First-principles data

| Crystal | Space group | Case | Method | Remark | Result |
|---|---|---|---|---|---|
| hexagonal ZnPd<sub>5</sub> | P-62m, hexagonal | (10-10)-oriented surface, slab thickness = 4.1 Å | r2SCAN meta-GGA | - | DOS within ~0.2 eV of E<sub>F</sub> 1.688 states/eV per atom |
| FeCo2Pt | - | (100) film, about 7 Å thick, with Ru for the outermost Fe | r2SCAN meta-GGA | - | electron work function 4.76 eV |
| hexagonal LiKS | P6<sub>3</sub>/mmc, hexagonal | (11-20)-oriented surface, slab thickness = 6.2 Å | HSE06 hybrid DFT | - | theoretical minimum direct band gap 3.089 eV |
| rhombohedral Ac<sub>2</sub>GeI<sub>2</sub> | R-3m, rhombohedral | As atom occupying a Ge lattice site (AsGe), 1/7 substitution | rev-vdW-DF2 | doubtful | net μ<sub>spin</sub> per cell 0.435 μ_B; maximum atom-resolved spin moment 0.009 μ_B |